Simulation summary

Compound, Symmetry, Case, Theory, Remark, Result, experiment
"bare NiSi(010), in the setting Pnma, whose b is the shortest axis", -, "O atom (in C3NiO3; bonded to C; one of 3 alike) of reacted Ni(CO)4 (split into C3NiO3 (on Ni and Si) and CO (on Ni)), coverage 0.89 per nm²", r2SCAN ΔSCF on r2SCAN+rVV10 geometries, "its lab check passed, but had no case like this; the thin slab distorts; the surface is metastable, as it has a lower form; other products may be lower", O 1s core-level binding energy relative to EF (calibrated against one experimental peak) 532.83 eV, -
solid In2(C7H10F6NO2)2(Me)4 (C7H10F6NO2 has SMILES COCCNCC([O-])(C(F)(F)F)C(F)(F)F), -, "molecular crystal, space group P21/c, Z = 2 in the primitive cell", rev-vdW-DF2, -, ⟨In–O⟩ 2.346 Å; ⟨In–C⟩ 2.160 Å; ⟨In–N⟩ 2.497 Å; min. intermol. C-H dist. 2.63 Å; min. intermol. O-H dist. 2.50 Å; smallest intermolecular H–H separation 2.24 Å, -
bare W(110) surface, -, "reaction ZrCl4 → ZrCl3* + Cl* at a full inhibitor layer of aniline (bound by aniline → C6H6N* + ½ H2; 2.0 per nm²), less one molecule per cell,, A = 1.48 nm² per cell", r2SCAN+rVV10, -, Bader charge on the reacting Zr atom in the transition state 1.75 e; Bader charge on the reacting Cl atom in the transition state -0.67 e, -
appearance of F⁺ from gaseous WF2Cl2 under electron impact (co-products: WFCl2 + 2 e⁻), -, -, r2SCAN-D4//ωB97X-D3(BJ), not checked against measurements, thermochemical threshold at 0 K 22.69 eV, -
"Hf0.5Zr0.5O2 (polar orthorhombic, Pca2_1) co-doped with La on 6.25% and Al on 6.25% of cation sites, with charge-compensating vacancies on 3.12% of the O sublattice", -, "stress-free boundary conditions, one quasirandom Hf14Zr14La2Al2O62 simulation cell, whole-cell polarization switching that swaps polar and spacer layers", GGA-PBEsol, the same calculation in r2SCAN+rVV10 missed its lab check; the polar phase is strongly distorted; includes an atom's hop to another site; real films switch at far lower fields, "intrinsic switching field from the maximum slope of the energy path, forward 4.4 MV/cm; Ec,int from the path's maximum slope, backward direction 4.4 MV/cm", -
amorphous indium zinc oxide (In:Zn = 2:1 in atomic ratio) with interstitial hydrogen, -, -, HSE06 (relaxed in HSE06), a learned potential made the glass; not checked against measurements, "σ of the lowest one-hop proton barrier to another O over sites, charge +1 0.31 eV", -
SiClF3(ads) on CoSi(100) with Co/Si termination, -, -, rev-vdW-DF2, -, smallest bond length between Cl of the adsorbate and Co of the surface 2.49 Å; longest F-Si bond length in the adsorbate 1.58 Å; d_Si–Cl of the adsorbed species 2.04 Å, -
toluene adsorbed on α-cristobalite SiO2(101) with 4.9 single silanols per nm², -, molecularly adsorbed at 0.61 per nm², r2SCAN+rVV10, this method missed its lab check, "electronic adsorption energy ΔE_ads, exothermic negative -0.65 eV", -
reaction MoO2ClBr⁺(g) → MoO2Br(g) + Cl⁺(g), -, -, ωB97M-V//ωB97X-D3(BJ), not checked against measurements, dissociation energy D_0 5.97 eV, -
C, Fd-3m, "substitutional antimony atom, total magnetic moment 0 μB for q = +1 and 1 μB for q = 0", r2SCAN meta-GGA, one charge would lose its carrier to a band; depends on the cell's size; such values missed their lab check, "E_rel (q = +1, from the q = 0 geometry) 0.08 eV; Huang–Rhys factor S for relaxation in charge state +1 from the geometry of charge state 0 1.9; energy of the effective phonon mode at charge +1, 1D configuration coordinate for the +1/0 transition 43 meV; E_rel (q = 0, from the q = +1 geometry) 0.02 eV; Huang–Rhys factor S for relaxation in charge state 0 from the geometry of charge state +1 0.68; energy of the effective phonon mode at charge 0, 1D configuration coordinate for the +1/0 transition 29 meV", -
the gas-phase reaction GaCl3(OH2) → GaCl3 + H2O, -, -, a collision-limit estimate on CCSD(T)//PBE0-D3(BJ), not checked against measurements, log10 of an upper bound on the high-pressure rate constant in s⁻¹ at 200 °C 8.0; log10 of an upper bound on the high-pressure rate constant in s⁻¹ at 300 °C 9.5; log10 of an upper bound on the high-pressure rate constant in s⁻¹ at 400 °C 10.4, -
clean Si(001)-(2×1) apart from the reaction site, -, "reaction Ge2H5* → GeH2* + GeH3* (decomposition of an adsorbed fragment; the group's GeH3 moves to a surface Si atom that is two bonds from its site, and its Ge atom bonds to a surface Si atom that is three or more bonds from its site) at the two atoms of one dimer (Si-Ge2H5 and Si-H), A = 2.36 nm² per surface cell", rev-vdW-DF2//r2SCAN+rVV10, r2SCAN+rVV10 missed its lab check on barriers; other bonds change too; the path was followed in a higher electronic state; the surface rearranged as it relaxed, reaction barrier referenced to the starting point of the path 1.17 eV; ΔE‡_rev (referenced to an intermediate) 0.43 eV, -
the gas-phase dissociative electron attachment e⁻ + ZrCpH3 → ZrH3⁻ + Cp, -, -, B2GP-PLYP-D3(BJ)//ωB97X-D3(BJ), not checked against measurements; a ground state's spin is unsure, thermochemical threshold at 0 K 4.23 eV, -
reaction MoH2Cp2* → MoHCp2* + H* on Si-terminated Mo3Si(110), -, -, harmonic transition-state theory on RPBE//rev-vdW-DF2, -, "common logarithm of the rate constant of the back reaction in s⁻¹ per site, at 300 °C and unit coverages 11.8; log10 γ at 300 °C, γ = reaction probability per gas-surface collision -8.1", -
"F⁻ formation from gaseous HfOF2 by electron-induced ion-pair dissociation, leaving HfOF⁺", -, -, CCSD(T)//ωB97X-D3(BJ), not checked against measurements, thermochemical threshold at 0 K 10.74 eV, -
single W_Si defect 2.7 Å beneath the Si-terminated IrSi(011) surface, -, c > a > b cell setting, rev-vdW-DF2, "this method missed its lab check on pure metals; a whole plane shifted sideways, so it may depend on the slab's size", substitutional energy of W at the Si site (μ_W and μ_Si from the pure solids) 1.92 eV, -
"HfO2(001) (monoclinic, clean surface)", -, "ordered monolayer of the alcohol C4H10O (R-OH → RO* + H*, R = butyl, H* on a surface anion), 2-molecule cell, 2.53 molecules/nm²", BEEF-vdW on rev-vdW-DF2 geometries, not checked against measurements, energy of reaction per attached molecule starting from the unfunctionalised substrate and the gas (negative if downhill) -1.91 eV, -
bare TiN(100), -, "reaction MoOF4 → MoOF3* + F* at a full inhibitor layer of butanethiol (bound by BuSH → C4H9S* + ½ H2; 5.6 per nm²), 1.78 nm² cell, gas at 10 Pa", transition-state theory on optB88-vdW//r2SCAN+rVV10, "not checked against measurements; from a constrained structure, not a true saddle; its electronic state is in doubt; other bonds change too; the adsorbed precursor is ionized, so this holds only at about one per cell; the inhibitors move aside, over an unknown barrier; the reference layer relaxed to a lower form; the top may be a constrained point on the way into the layer; with estimated vibrations", Arrhenius activation energy referenced to the adsorbed state at 400 °C 1.39 eV; log10 of the forward rate constant from the adsorbed state (s⁻¹) at 400 °C 1.8, -
PdAl, P213, -, r2SCAN+rVV10//rev-vdW-DF2, counts from a falsely ferromagnetic state of an element, ΔHf -0.92 eV atom⁻¹, "PdAl (phase not stated): formation enthalpy = -39 kcal/mol, or -0.846 eV/atom (298 K)"
bare Ru(0001) surface, -, "tetrakis(dimethylamido)hafnium adsorbed on a full inhibitor layer of bis(dimethylamino)dimethylsilane (bound by SiMe2(NMe2)2 → SiC6H17N2* + ½ H2; 1.9 per nm²), A = 1.57 nm² per cell", rev-vdW-DF2//r2SCAN+rVV10, not checked against measurements, "adsorption energy of the intact molecule, negative when bound -0.58 eV", -
gas-phase dissociation SnMeI → SnMe + I, -, -, PBE0-D3(BJ)//ωB97X-D3(BJ), not checked against measurements, bond dissociation energy D_0 2.85 eV, -
molecule of N2 occupying an interstice in an amorphous oxide of In and Ga in the atomic ratio 1:5, -, "relative to N2 in the gas phase, Fermi level at the CBM, averaged over positions next to voids", r2SCAN meta-GGA, a learned potential made the glass; not checked against measurements; without dispersion, ΔEf (charge 0) 0.99 eV, -
Sc2Ir, Fd-3m, geometry optimized at the r²SCAN level, r2SCAN + SOC + Boltzmann transport with a constant relaxation time, the same calculation in r2SCAN missed its lab check on Hall coefficients for a constant mean free path, ordinary Hall coefficient for ωcτ ≪ 1 at 295 K (RH < 0 for electrons) -11.7 ×10⁻¹⁰ m³/C, -
gas-phase reaction Ni(Me-amd)2 → Ni(Me-amd) + Me-amd, -, "Me-amd: N,N'-dimethylacetamidinate", a collision-limit estimate on r2SCAN-D4//PBE0-D3(BJ) with Lindemann falloff, not checked against measurements, "log10 of an upper bound on the rate constant in s⁻¹ at 300 °C, in 100 Pa of N2 -12.6", -